Computed values

formula & theory & Hirshfeld stockholder charge of the first reactant's rhodium atom [e] & length of the sulfur–hydrogen bond that reacts in the second reactant [angstrom] & S–H Mayer bond order in the second reactant (reacting bond) & Hirshfeld partial charge on the S atom of the second reactant [e] \\
\hline
the gas-phase oxidative addition RhCl(CO) + H2S → RhH(SH)Cl(CO) & ωB97X-D3(BJ) & 0.40 & 1.34 & 0.99 & -0.13 \\